| formula | space group | case | method | remark | result |
|---|---|---|---|---|---|
| a-InGaZnO (In:Ga:Zn = 1:3:6) | - | Zn atom (bonded to 4 O; 2.55 Å from the defect) at interstitial H (charge -1; as H on metal; nearest metals Ga at 1.6 Å, Zn at 1.9 Å, Zn at 2.6 Å, Ga at 2.7 Å and Ga at 3.1 Å) | HSE06 on r2SCAN geometries | such values missed their lab check; a learned potential made the glass; usually not the lowest form at this charge | electric quadrupole interaction constant C_Q(⁶⁷Zn) -18.4 MHz |
| intermetallic LuNiGa | Pnma, No. 62 | r²SCAN meta-GGA geometry, axes labelled c, a, b from longest to shortest | DFT (PBEsol) | - | specific Sharvin conductance, (111) plane 0.568 ×10¹⁵ S/m² |
| Mo | Im-3m | slip by [001] on (110) | DFT (r2SCAN) | - | slip vector magnitude 3.151 angstrom |
| zinc-blende Ge0.5Si0.5 | F-43m, No. 216 | copper at the germanium position (Cu_Ge), ordered cell, defect charge -1 | DFT (r2SCAN) | rough, as its electronic state depends on the k-points; sensitive to a small gap between the defect's levels | spring constant for stretching between copper and the closest silicon atom 6.5 eV/Å²; Cu–Si stretching force constant for the 2nd to 3rd nearest Si atoms 5.9 eV/Å²; spring constant along the line from copper to the 4th closest silicon atom 5.1 eV/Å² |
| TaNiGe | Pnma | r2SCAN structure, axes b < a < c | r2SCAN + Boltzmann transport with a constant mean free path | this method missed its lab check; a component's sign depends on the scattering that is assumed | low-field ordinary Hall constant at 295 K for a field applied along the a direction (positive if hole-like) 3.92 ×10⁻¹⁰ m³/C; low-field Hall coefficient R_0 for H ∥ b at T = 295 K 2.86 ×10⁻¹⁰ m³/C; low-field ordinary Hall coefficient R_H at 295 K for B ∥ c 0.621 ×10⁻¹⁰ m³/C; orientation-averaged normal Hall coefficient at 295 K (low field, negative for n-type conduction) 2.47 ×10⁻¹⁰ m³/C |
| cubic BAs | F-43m, No. 216 | hydrogen at the arsenic position (H_As), q = -1, S = 1/2, H relaxed off-site, no electron-phonon scattering, defect density 1e20 cm⁻³ | HSE06 (partly with r2SCAN force constants) + T-matrix and Boltzmann transport | the same calculation in r2SCAN missed its lab check on dopants that give free carriers; leaves out scattering by the defect's spin or reorientation | lattice thermal conductivity reduction at room temperature 93 %; 1/κ_defective − 1/κ_pristine at room temperature 8.6 m K/kW |
| bare NiSi(010), in the setting Pnma, whose b is the shortest axis | - | C atom (bonded to H, O and 2 C) of intact adsorbed iPrOH, coverage 0.89 per nm² | r2SCAN ΔSCF on r2SCAN+rVV10 geometries | not checked against measurements; the thin slab distorts; the surface is metastable, as it has a lower form | core-level C 1s binding-energy shift (relative to C bonded to H, O and 2 C in gaseous iPrOH, after adding the adsorbate-free surface's work function) -0.37 eV; initial-state part of the C 1s shift (relative to C bonded to H, O and 2 C in gaseous iPrOH, after adding the adsorbate-free surface's work function) 1.95 eV; final-state (screening) part of the C 1s shift (relative to C bonded to H, O and 2 C in gaseous iPrOH, after adding the adsorbate-free surface's work function) -2.32 eV |
| gaseous NbF2Cl2⁻ | - | triplet, anion of: dichlorodifluoroniobium | B2GP-PLYP-D3(BJ)//ωB97X-D3(BJ) | the singlet is spin-contaminated, so the true gap may differ much; a ground state's spin is unsure | ΔE_elec(singlet − triplet) 0.10 eV |
| cleavage of the Ge–Si bond by aqueous F⁻ in the GeH(SiH3)(OH)-SiH3 cluster model of SiGe | - | 3 extra explicit H2O, [etchant] = 1 M, direct route, no adduct | ωB97M-V/SMD//B3LYP-D4 | this method missed its lab check; ωB97M-V's barriers for Ge and SiGe are far above those from measured etch rates | largest free energy barrier at 25 °C measured from the reactants or any preceding minimum 136.8 kJ mol⁻¹; log10(k_Eyring/s⁻¹) per bond at 25 °C with 1 mol/L etchant -11.2; dilute-limit log k at 25 °C (k = second-order Eyring rate constant per bond in M⁻¹ s⁻¹) -11.2 |
| F2 on defective single-layer MoS2 (unsupported), with 1 in 16 S sites of the top S layer vacant | - | coverage 0.72 per nm², reacted: split into 2 × F (on Mo), 1 F-F bond opened | r2SCAN+rVV10 | - | adsorbate Bader charge (all original atoms) -1.33 e; shift in the local vacuum level above the surface upon adsorption 0.15 eV |
| rutile SnO2 | P42/mnm, No. 136 | lanthanum at the tin position (La_Sn) | DFT (r2SCAN) | - | number of unpaired spins in charge state 0 1; number of unpaired spins in charge state -1 0.0 |
| gaseous GaH3(PH3) | - | name: trihydrido(phosphine)gallium | B2GP-PLYP-D3(BJ)//ωB97X-D3(BJ) | not checked against measurements | vertical ionisation energy (VIE) 10.16 eV; adiabatic ionization energy (cation is a weakly bound complex of fragments) 8.07 eV; electron affinity (adiabatic, anion rearranged) -0.03 eV; vertical detachment energy of the rearranged anion 2.28 eV |
| gas-phase dissociative electron attachment e⁻ + Sn(NHMe)(NEtMe) → Sn(NEtMe) + NHMe⁻ | - | - | PBE0-D3(BJ)//ωB97X-D3(BJ) | not checked against measurements | thermodynamic threshold (T = 0 K) 2.51 eV |
| gaseous ReI2 | - | name: rhenium diiodide | r2SCAN-D4//ωB97X-D3(BJ) | not checked against measurements | vertical ionisation energy (VIE) 8.21 eV; adiabatic ionization energy (AIE) 8.19 eV; EA_adiab 2.02 eV |
| Sn-substituted 3C-SiC (F-43m, 0.926% of the Si sublattice, dopant concentration 4.5×10²⁰ cm⁻³) | - | periodic neutral impurities, r2SCAN lattice of the undoped host, spin-orbit coupling neglected | LAK on r2SCAN geometries | the same calculation in HSE06 missed its lab check | calculated shift in bandgap energy from the undoped to the doped crystal (host-like band edges) -0.006 eV |
| diamond cubic Si | Fd-3m | In on Si's site next to interstitial F, charge 0, atom: In with 1 F at 2.16 Å and 3 Si at 2.48 to 2.50 Å, part of the defect | HSE06 ΔSCF on r2SCAN geometries | such values missed their lab check, which had only other elements; one k-point can split like atoms by about 0.3 eV | In 3d binding energy minus that of indium substituting for silicon in charge state -1 0.95 eV |
| La,Gd-codoped t-ZrO2 (P42/nmc) with 6.25% La and 6.25% Gd on the cation sublattice and 3.12% of O sites vacant for charge compensation | - | relaxed lattice parameters and positions (zero stress), one Zr28La2Gd2O62 SQS, no configurational averaging | DFT (PBEsol) | not checked against measurements | shortest cell edge in the pseudocubic setting 5.133 angstrom; median of the three pseudocubic lattice parameters 5.133 angstrom; longest pseudocubic lattice constant 5.172 angstrom |
| interstitial O at the 180° domain wall on (010) in polar orthorhombic (Pca21) Hf0.5Zr0.5O2 | - | Pbca-type DW (tetragonal-mode reversal, no polar-layer shift), alternating (001) cation planes, charge state -2, defect site (0.5, 0, 1) of the nonpolar parent, 53 Å² of DW per defect, DW migration with O crossing the cation plane | HSE06 on r2SCAN+rVV10 geometries | not checked against measurements | intrinsic domain-wall motion barrier (no defect) for the same wall area 0.849 eV |
| Σ83 (119)[1-10] symmetric tilt grain boundary in rock-salt TiC | - | - | DFT (r2SCAN) | a lower structure may exist | r_min(C–C) 1.39 angstrom; closest C-Ti distance 1.97 angstrom; r_min(Ti–Ti) 2.86 angstrom |
| metathesis reaction AlF3 + TiCl4 → AlClF2 + TiCl3F in the gas phase | - | - | ωB97X-D3(BJ) | - | r(Al–Cl) for the bond formed in the first product 2.06 angstrom; Mayer bond order between the newly bonded Al and Cl atoms in the first product 1.27; Al Hirshfeld charge (first product) 0.75 e; newly formed Ti–F bond distance in product 2 1.73 angstrom; MBO(Ti–F) for the new bond in the second product 1.03; Hirshfeld charge on Ti in the second product 0.52 e |
| C_i at the NiSi2(111)/3C-SiC(111) CSL interface (both surfaces Si-terminated) | - | area per solute 1.13 nm², supercell with 9:13 surface cells, rotation angle 13.9°, in-plane strains in SiC of 2.9% and 2.9% | DFT (r2SCAN) | this method missed its lab check; an idealized interface, with no sites tried inside the SiC; the conductor would break within itself first | Rice-Wang change in cleavage work per impurity atom (negative when embrittling), impurity left on the NiSi2 side of the cleaved interface 0.35 eV; solute-induced change in the work of separation per unit area, with the solute left on the NiSi2 fracture surface 0.05 J/m^2 |
| the reaction PF3* → PF2* + F* on Si-terminated PtSi(011) (axes b < a < c) | - | - | rev-vdW-DF2 | - | transition-state F–P bond length for the bond being broken 1.85 angstrom; ν‡ (magnitude of the imaginary frequency, fixed slab) 143 cm-1; net adsorbate charge at the transition state from Bader analysis -0.21 e; zero-point energy correction to the forward activation energy -0.07 eV |
| c-In2O3 | - | hafnium–vacancy defect pair (Hf_In–V_In), charge -2, on the In site with 6 O at 2.18 Å and the In site with 6 O at 2.13 to 2.23 Å, atom: Hf with 6 O at 1.97 to 2.24 Å, part of the defect | HSE06 ΔSCF on r2SCAN geometries | such values missed their lab check, which had only other elements; the frozen core may make Hf's shifts 10 to 20% too large | Hf 4f binding energy minus that of hafnium substituting for indium in charge state +1 -1.37 eV |
| aqueous conversion of [Fe(NO3)2(H2O)4]⁺ (octahedral, sextet, ligand bound by 2 O) to [Fe(NO3)2(H2O)4]⁺ (dodecahedral, sextet, ligand bound by 4 O) | - | ligand, in any protonation state: nitrate | PBE0-D3(BJ)/SMD//B3LYP-D4 with no outer waters | not checked against measurements | ΔG° at 25 °C 11.5 kJ mol⁻¹ |